DFT results

With r2SCAN, we obtain for Cu3Au-type VPt$_{3}$ (-0.5% biaxial strain in the (111) plane) a net magnetization of 0.34 μ_B/atom. When unstrained VPt3 (Cu3Au type, Pm-3m) is measured, the saturation moment per atom is 0.0253 μB (atomically ordered).